According to r2SCAN+rVV10, wurtzite Zn0.67Mg0.33O doped with 4.17% Be on the cation sites (zero external stress, random alloy modelled by one Zn30Mg16Be2O48 SQS) (remark: not checked against measurements) has a k_t^2 of 12.4 %.